Sr2ZrPbO6 (C2/m) was studied in DSH, where its calculated smallest valence-to-conduction band gap at the same k-point equals 5.031 eV.
Within LDA, ScPb2TaO6 (P4/mmm) is found to have a calculated smallest valence-to-conduction band gap at the same k-point of 1.930 eV.
Sn3Cl8 (P21/c) was studied in rVV10, where its calculated smallest valence-to-conduction band gap at the same k-point equals 1.673 eV.
Within HSE06, HfZrSnSe6 (P312) is found to have a calculated smallest valence-to-conduction band gap at the same k-point of 0.942 eV.
NiAs-type barium oxide (P63/mmc) (-1.6% (11-20) biaxial strain) was studied in TASK, where its calculated smallest valence-to-conduction band gap at the same k-point equals 3.934 eV. Experimentally, unstrained BaO (NaCl type, Fm-3m) has a smallest direct gap of 3.98 eV (single crystal, 2 K, direct gap at X point).
AsNS2F6 (C2/m) (at 2 GPa) was studied in r2SCAN+D3(BJ), where its calculated smallest valence-to-conduction band gap at the same k-point equals 2.508 eV.
CdGeI4 (C2/m) was studied in rMGGAC, where its calculated smallest valence-to-conduction band gap at the same k-point equals 2.771 eV.
Within B3LYP, ZnC2N2S2 (C2/c) is found to have a calculated smallest valence-to-conduction band gap at the same k-point of 3.856 eV.
Within GW (G0W0@r2SCAN), In3Al3As4P2 (Cm) (at 0.5 GPa) is found to have a calculated smallest valence-to-conduction band gap at the same k-point of 1.794 eV.
K3SbO4 (P-43n) (-4.5% biaxial strain in the (001) plane) was studied in LDA, where its calculated smallest valence-to-conduction band gap at the same k-point equals 2.778 eV.
PbMgSSe (Cm) was studied in HSE06, where its calculated smallest valence-to-conduction band gap at the same k-point equals 2.126 eV.
NiZnC4N4 (P42/mcm) (at 9 GPa) was studied in HSE06, where its calculated smallest valence-to-conduction band gap at the same k-point equals 4.654 eV.
C6Cl2N2S4 (P21/c) was studied in HSE06+D3(BJ), where its calculated smallest valence-to-conduction band gap at the same k-point equals 1.404 eV.
Mg2Hg2ZnSe5 (R3m) was studied in r2SCAN, where its calculated smallest valence-to-conduction band gap at the same k-point equals 0.460 eV.
In2Al6As6BiSb (Cm) was studied in PBE0-1/3, where its calculated smallest valence-to-conduction band gap at the same k-point equals 1.829 eV.
Within HSE06@PBE, calcium nitride chloride (Ca2NCl) (R-3m) is found to have a calculated smallest valence-to-conduction band gap at the same k-point of 3.676 eV.
Within r2SCAN+D3(BJ), WRe2S2Se4 (Cm) is found to have a calculated smallest valence-to-conduction band gap at the same k-point of 0.487 eV.
Within HSE12, CuAl2PTe2 (I-4m2) is found to have a calculated smallest valence-to-conduction band gap at the same k-point of 1.831 eV.
Within HSEsol, cubic potassium hexafluoroaluminate ((001)-plane biaxial strain: +2%, cell clamped out of plane) is found to have a calculated smallest valence-to-conduction band gap at the same k-point of 8.213 eV.
Within HSE06, Ga4B3As7 (R3m) (+2% biaxial strain in the (0001) plane, other dimensions held) is found to have a calculated smallest valence-to-conduction band gap at the same k-point of 0.864 eV, a strain energy per atom of 9.825 meV atom⁻¹ and a mean biaxial stress (tension positive) of 4.030 GPa.
Within HSE06, Ga2Al4P3Sb3 (Pmm2) is found to have a calculated smallest valence-to-conduction band gap at the same k-point of 1.135 eV and a total energy with respect to the P-4m2 configuration with 22% unlike-atom pairs of 0.535 meV atom⁻¹.
Within DD-r2SCANH, alpha-calcium fluoride (+1% uniaxial deformation along [111]) is found to have a calculated smallest valence-to-conduction band gap at the same k-point of 12.94 eV. Measurements on unstrained CaF2 (fluorite, Fm-3m) find a smallest direct gap of 11.7 eV (single crystal, Γ15-Γ1 interband transition, above exciton peak, reflection spectra).
Within B3LYP, AgGaP2Se6 (P-31c) is found to have a calculated smallest valence-to-conduction band gap at the same k-point of 1.834 eV. Experiment gives AgGaP2Se6 (α, orthorhombic, Pbca) a band gap of 2.6 eV.
Within HSEsol, RbAlSbH (P63mc) is found to have a calculated smallest valence-to-conduction band gap at the same k-point of 2.508 eV and a directionally averaged hole effective mass (harmonic mean) of 0.274 mₑ.